Simulation summary

Si vacancy near the interface of nitrided SiO2 on Si(110), Si side of interface 1, 8.4 Å in, site bound to 4 Si by TASK (remark: one site in one model; the same calculation in HSE06 missed its lab check) -> energy of the 0/-1 charge transition level above the valence-band maximum of silicon 0.61 eV, energy of the -1/-2 charge transition level above the valence-band maximum of silicon 0.62 eV
zinc-blende ZnS (space group F-43m), interstitial Ti by r²SCAN with HSE06 band edges (remark: a lower state may be missing; less sure for a partly filled d or f shell; the host's gap may be too narrow; the guest may have taken a host atom's site) -> (0/+) level relative to the valence band maximum 3.25 eV, (0/+) level's depth below the conduction band minimum 0.13 eV
CH3CH2I* dissociation to CH2CH2I* + H* on PF3/Rh(111) with 3.0 PF3 species/nm², surface cell area 1.01 nm² by harmonic transition-state theory on rev-vdW-DF2 (remark: this method missed its lab check on clean surfaces' barriers; an adsorbed state may be short-lived; further bonds break past the saddle) -> log₁₀(k_−1/s⁻¹), reverse step, per site with θ = 1 for each reacting adsorbate, T = 300 °C 9.0
rutile (TiO2), Pd_Ti defect, M_tot = 1 μ_B at q = +1, M_tot = 0 μ_B at q = 0 by DD-r²SCAN (remark: the same atoms are lower as another defect; depends on the cell's size; the host also self-traps holes; such values missed their lab check) -> vertical photoionization energy for hole emission from charge state +1 1.42 eV